beta-gallium sesquioxide, Pt at an interstitial site, at the energy minimum of the migration path / r2SCAN meta-GGA (remark: not checked against measurements) / lowest eigenvalue of the elastic dipole tensor in charge state 0 (positive for lattice expansion): 16.0 eV / intermediate principal elastic dipole component, charge 0 (sign convention: positive = expansive): 21.5 eV / maximum eigenvalue of the elastic dipole tensor Pij for q = 0 (positive = expansive): 27.8 eV
bixbyite diindium trioxide in Ia-3, #206, Fe dopant on an In site, most favourable atomic arrangement for each defect charge / DD-r2SCAN (remark: the supercell may bias an open shell's anisotropy; not checked against measurements) / minimum principal component of the elastic dipole tensor, charge state +2, Fermi level at the valence band maximum (positive for expansion): -11.7 eV / middle eigenvalue of the elastic dipole tensor, charge state +2, EF at the valence band maximum (positive for lattice expansion): -11.7 eV / most positive principal value of the elastic dipole tensor for charge state +2, Fermi level pinned at the VBM (positive for an expansive defect): -5.7 eV
3C-carborundum, silicon–carbon divacancy (V_Si–V_C), most favourable atomic arrangement for each defect charge / r2SCAN meta-GGA (remark: not checked against measurements) / minimum principal component of the elastic dipole tensor, charge state +1, Fermi level at the valence band maximum (positive for expansion): -4.4 eV / middle eigenvalue of the elastic dipole tensor, charge state +1, EF at the valence band maximum (positive for lattice expansion): -1.3 eV / most positive principal value of the elastic dipole tensor for charge state +1, Fermi level pinned at the VBM (positive for an expansive defect): 7.4 eV
monoclinic hafnium(IV) oxide in P2_1/c, #14, N at an interstitial site, most favourable atomic arrangement for each defect charge / r2SCAN meta-GGA (remark: not checked against measurements) / minimum principal component of the elastic dipole tensor, charge state +1, Fermi level at the valence band maximum (positive for expansion): -1.1 eV / middle eigenvalue of the elastic dipole tensor, charge state +1, EF at the valence band maximum (positive for lattice expansion): 5.9 eV / most positive principal value of the elastic dipole tensor for charge state +1, Fermi level pinned at the VBM (positive for an expansive defect): 10.7 eV
beta-trisilicon tetranitride in P6_3/m, #176, vacancy–O defect pair (V_N–O_N), at the energy minimum of the migration path / r2SCAN meta-GGA (remark: a rival form or path lies close; the pair may not be bound; not checked against measurements) / minimum principal component of the elastic dipole tensor, charge state +2, Fermi level at the valence band maximum (positive for expansion): -15.0 eV / middle eigenvalue of the elastic dipole tensor, charge state +2, EF at the valence band maximum (positive for lattice expansion): -4.6 eV / most positive principal value of the elastic dipole tensor for charge state +2, Fermi level pinned at the VBM (positive for an expansive defect): 8.7 eV
periclase (magnesium monoxide), H–N defect pair (H_i–N_O), most favourable atomic arrangement for each defect charge / HSE06 hybrid DFT (remark: the supercell may bias an open shell's anisotropy; not checked against measurements) / minimum principal component of the elastic dipole tensor, charge state +1, Fermi level at the valence band maximum (positive for expansion): 4.2 eV / middle eigenvalue of the elastic dipole tensor, charge state +1, EF at the valence band maximum (positive for lattice expansion): 5.3 eV / most positive principal value of the elastic dipole tensor for charge state +1, Fermi level pinned at the VBM (positive for an expansive defect): 10.7 eV
CuAu-I ordered InGaAs2 in P-4m2, C on As's site next to interstitial H, an ordered alloy, in its lowest form at each charge / DD-r2SCAN (remark: not checked against measurements) / lowest eigenvalue of the elastic dipole tensor in charge state 0 (positive for lattice expansion): -7.5 eV / intermediate principal elastic dipole component, charge 0 (sign convention: positive = expansive): -6.5 eV / maximum eigenvalue of the elastic dipole tensor Pij for q = 0 (positive = expansive): 1.0 eV
wurtzite GaN in P63mc, interstitial W, in the lowest form on its migration path / HSE06 hybrid DFT (remark: the supercell may bias an open shell's anisotropy; not checked against measurements) / minimum principal component of the elastic dipole tensor, charge state +3, Fermi level at the valence band maximum (positive for expansion): 17.5 eV / middle eigenvalue of the elastic dipole tensor, charge state +3, EF at the valence band maximum (positive for lattice expansion): 30.4 eV / most positive principal value of the elastic dipole tensor for charge state +3, Fermi level pinned at the VBM (positive for an expansive defect): 30.8 eV
monoclinic zirconium(IV) oxide in P2_1/c, #14, vacancy–Cl defect pair (V_O–Cl_O), most favourable atomic arrangement for each defect charge / DD-r2SCAN (remark: not checked against measurements) / minimum principal component of the elastic dipole tensor, charge state +3, Fermi level at the valence band maximum (positive for expansion): 6.9 eV / middle eigenvalue of the elastic dipole tensor, charge state +3, EF at the valence band maximum (positive for lattice expansion): 11.2 eV / most positive principal value of the elastic dipole tensor for charge state +3, Fermi level pinned at the VBM (positive for an expansive defect): 17.4 eV
wurtzite AlN in P63mc, Si on Al's site next to Si on Al's site, in its lowest form at each charge / HSE06 hybrid DFT (remark: the pair may not be bound; not checked against measurements) / minimum principal component of the elastic dipole tensor, charge state +2, Fermi level at the valence band maximum (positive for expansion): -15.5 eV / middle eigenvalue of the elastic dipole tensor, charge state +2, EF at the valence band maximum (positive for lattice expansion): -15.3 eV / most positive principal value of the elastic dipole tensor for charge state +2, Fermi level pinned at the VBM (positive for an expansive defect): 3.8 eV
α-quartz silicon(IV) oxide in P3_221, #154, Zr at an interstitial site, at the energy minimum of the migration path / r2SCAN meta-GGA (remark: the supercell may bias an open shell's anisotropy; not checked against measurements) / minimum principal component of the elastic dipole tensor, charge state +2, Fermi level at the valence band maximum (positive for expansion): -1.3 eV / middle eigenvalue of the elastic dipole tensor, charge state +2, EF at the valence band maximum (positive for lattice expansion): 1.1 eV / most positive principal value of the elastic dipole tensor for charge state +2, Fermi level pinned at the VBM (positive for an expansive defect): 8.0 eV
diamond cubic elemental silicon in Fd-3m, #227, Y substitutional, most favourable atomic arrangement for each defect charge / r2SCAN meta-GGA / minimum principal component of the elastic dipole tensor, charge state -1, Fermi level at the valence band maximum (positive for expansion): 4.4 eV / middle eigenvalue of the elastic dipole tensor, charge state -1, EF at the valence band maximum (positive for lattice expansion): 6.2 eV / most positive principal value of the elastic dipole tensor for charge state -1, Fermi level pinned at the VBM (positive for an expansive defect): 6.2 eV
alpha-aluminum(III) oxide in R-3c, #167, Ta dopant on an Al site, most favourable atomic arrangement for each defect charge / HSE06 hybrid DFT (remark: not checked against measurements) / minimum principal component of the elastic dipole tensor, charge state +2, Fermi level at the valence band maximum (positive for expansion): 10.4 eV / middle eigenvalue of the elastic dipole tensor, charge state +2, EF at the valence band maximum (positive for lattice expansion): 10.4 eV / most positive principal value of the elastic dipole tensor for charge state +2, Fermi level pinned at the VBM (positive for an expansive defect): 25.8 eV
zinc-blende gallium monoarsenide in F-43m, #216, W at an interstitial site, most favourable atomic arrangement for each defect charge / HSE06 hybrid DFT / minimum principal component of the elastic dipole tensor, charge state +1, Fermi level at the valence band maximum (positive for expansion): 2.9 eV / middle eigenvalue of the elastic dipole tensor, charge state +1, EF at the valence band maximum (positive for lattice expansion): 2.9 eV / most positive principal value of the elastic dipole tensor for charge state +1, Fermi level pinned at the VBM (positive for an expansive defect): 5.6 eV
hcp elemental ruthenium, Co substitutional / RPBE (remark: the same calculation in PBEsol missed its lab check) / lowest principal value of the force dipole tensor (positive when it dilates the crystal): -5.5 eV / intermediate principal elastic dipole component (sign convention: positive = expansive): -5.1 eV / P1 (elastic dipole principal values ordered P1 ≥ P2 ≥ P3, positive for dilatation of the crystal): -5.1 eV
zinc-blende GaP in F-43m, Ti on Ga's site next to a vacancy of Ga, in the lowest form on its migration path / r2SCAN meta-GGA (remark: not checked against measurements) / minimum principal component of the elastic dipole tensor, charge state -2, Fermi level at the valence band maximum (positive for expansion): -5.6 eV / middle eigenvalue of the elastic dipole tensor, charge state -2, EF at the valence band maximum (positive for lattice expansion): -3.3 eV / most positive principal value of the elastic dipole tensor for charge state -2, Fermi level pinned at the VBM (positive for an expansive defect): -2.0 eV
fluorite-type CoSi2 in Fm-3m, B on Si's site next to a vacancy of Si, in the lowest form on its migration path / RPBE (remark: a rival form or path lies close; not checked against measurements) / lowest principal value of the force dipole tensor (positive when it dilates the crystal): -22.0 eV / intermediate principal elastic dipole component (sign convention: positive = expansive): -14.1 eV / P1 (elastic dipole principal values ordered P1 ≥ P2 ≥ P3, positive for dilatation of the crystal): -5.4 eV
wolfram in Im-3m, #229, Si-vacancy complex (V_W–Si_W), at the energy minimum of the migration path / DFT (PBEsol) (remark: this method missed its lab check) / lowest principal value of the force dipole tensor (positive when it dilates the crystal): -17.9 eV / intermediate principal elastic dipole component (sign convention: positive = expansive): -16.1 eV / P1 (elastic dipole principal values ordered P1 ≥ P2 ≥ P3, positive for dilatation of the crystal): -16.1 eV
zinc-blende SiGe in F-43m, Y on Si's site, an ordered alloy, in its lowest form at each charge / DD-r2SCAN (remark: not checked against measurements) / lowest eigenvalue of the elastic dipole tensor in charge state 0 (positive for lattice expansion): 9.4 eV / intermediate principal elastic dipole component, charge 0 (sign convention: positive = expansive): 9.7 eV / maximum eigenvalue of the elastic dipole tensor Pij for q = 0 (positive = expansive): 9.7 eV
wurtzite beryllium monoxide, H–vacancy defect pair (H_i–V_O), most favourable atomic arrangement for each defect charge / DD-r2SCAN (remark: not checked against measurements) / minimum principal component of the elastic dipole tensor, charge state -3, Fermi level at the valence band maximum (positive for expansion): 17.1 eV / middle eigenvalue of the elastic dipole tensor, charge state -3, EF at the valence band maximum (positive for lattice expansion): 20.2 eV / most positive principal value of the elastic dipole tensor for charge state -3, Fermi level pinned at the VBM (positive for an expansive defect): 33.0 eV
cubic yttrium sesquioxide, H–Si defect pair (H_i–Si_Y), most favourable atomic arrangement for each defect charge / r2SCAN meta-GGA (remark: not checked against measurements) / lowest eigenvalue of the elastic dipole tensor in charge state 0 (positive for lattice expansion): -1.2 eV / intermediate principal elastic dipole component, charge 0 (sign convention: positive = expansive): -1.2 eV / maximum eigenvalue of the elastic dipole tensor Pij for q = 0 (positive = expansive): 5.1 eV
rutile tin(IV) oxide in P4_2/mnm, #136, Ti dopant on a Sn site, most favourable atomic arrangement for each defect charge / DD-r2SCAN (remark: not checked against measurements) / lowest eigenvalue of the elastic dipole tensor in charge state 0 (positive for lattice expansion): -9.5 eV / intermediate principal elastic dipole component, charge 0 (sign convention: positive = expansive): -6.7 eV / maximum eigenvalue of the elastic dipole tensor Pij for q = 0 (positive = expansive): -5.7 eV
diamond-cubic Ge in Fd-3m, Ta on Ge's site, in its lowest form at each charge / DD-r2SCAN / lowest eigenvalue of the elastic dipole tensor in charge state 0 (positive for lattice expansion): 2.8 eV / intermediate principal elastic dipole component, charge 0 (sign convention: positive = expansive): 4.5 eV / maximum eigenvalue of the elastic dipole tensor Pij for q = 0 (positive = expansive): 5.8 eV
C54 TiSi2 in Fddd, Sb on Si's site / r2SCAN meta-GGA (remark: not checked against measurements) / lowest principal value of the force dipole tensor (positive when it dilates the crystal): 8.6 eV / intermediate principal elastic dipole component (sign convention: positive = expansive): 9.1 eV / P1 (elastic dipole principal values ordered P1 ≥ P2 ≥ P3, positive for dilatation of the crystal): 9.9 eV